Calculations on Ba3Cu2Al2F16 in P21, no. 4 with r2SCAN and HSE06 yield a maximum polar-mode LO frequency ω_LO of 725 cm^-1.
Calculations on Sr5SnSe6 in C2/m (at 300 K) with r2SCAN+rVV10 yield an intragranular κ_lat along the a axis (grain size 100 nm) of 2.6 W/(m K), a κ_L along b in a single 100 nm grain of 2.3 W/(m K) and a c-axis κ_ph within one 100 nm crystallite of 2.6 W/(m K).
With r2SCAN, we obtain for Ba2SrO3 in Fddd, no. 70 a single-axis rms displacement u_rms (Ba, 0 K) of 0.038 angstrom, a single-axis rms displacement u_rms (Sr, 0 K) of 0.041 angstrom and a single-axis rms displacement u_rms (O, 0 K) of 0.069 angstrom.
Calculations on ilmenite-type cadmium metagermanate with r2SCAN yield an ε(0) of 12.
With r2SCAN, we obtain for La2O2S (lanthanum oxysulfide) in P63/mmc, no. 194 (600 K) a median mean free path (MFP) of heat-conducting phonons of 30 nm, a v_median of heat-carrying phonons of 2.7 km s⁻¹ and a median lifetime of heat-carrying phonons of 9.9 ps.
With r2SCAN, we obtain for ordered inverse spinel magnesium orthotitanate (remark: signs depend on the cell's orientation) a d14 of -0.6 pC/N.
Calculations on CrSb2S6 in C2/m, no. 12 (600 K) with r2SCAN+rVV10 yield a median heat-carrier speed in the least thermally conductive direction of 1.6 km s⁻¹ and a median phonon lifetime (heat-carrying modes, minimum-κ direction) of 31 ps.
With r2SCAN, we obtain for Zr2ON2 in I4/mmm, no. 139 (600 K) an intragranular κ_lat along the a axis (grain size 100 nm) of 7.4 W/(m K), a κ_L along b in a single 100 nm grain of 7.4 W/(m K) and a c-axis κ_ph within one 100 nm crystallite of 5.5 W/(m K).